First-principles data

At the r2SCAN meta-GGA level, Nb₇Sb in #139 shows a mean atomic volume of 18 Å³ per atom.